(101)-oriented Hf$_2$MnB$_2$ surface (P4/mbm, no. 127), 8.7 Å film by DFT (PBEsol) → surface energy 3.44 J/m²
Ti5Si3 (P63/mcm), Ru substituting for Ti (15-fold site), 1 in 20 by optB86b-vdW (remark: doubtful: it includes the strain energy of another functional's geometry) → substitution energy 0.67 eV
indium(II) telluride (Fm$\bar{3}$m, no. 225), Pb-for-In substitution, 1 in 16 by hybrid DFT (HSE06) → density of states within about 0.4 eV of the Fermi level 0.396 states/eV per atom
Ge3Si (P3), neutral Si vacancy (site 1 of 3), 72-atom cell by hybrid DFT (HSE06) → calculated widest gap near the Fermi level 0.281 eV
IrCo2 (P-6m2), (11-20) surface, 7.8 Å film by DFT (r2SCAN) (remark: not the ground state) → magnetic moment 1.51 μB per atom
monoclinic ordered In$_{0.2}$Al$_{0.2}$Ga$_{0.6}$Sb (Cm, monoclinic) by DFT (PBEsol) → formation energy -0.10 eV per atom
(101)-oriented CaLa$_2$Cu$_2$O$_6$ surface (I4/mmm, no. 139), 7.4 Å film by hybrid DFT (HSE06) → density of states within about 0.2 eV of the Fermi level 0.346 states/eV per atom
Hf$_3$S$_3$Se$_2$Te, two-dimensional structure by hybrid DFT (HSE06) → ionization energy 5.50 eV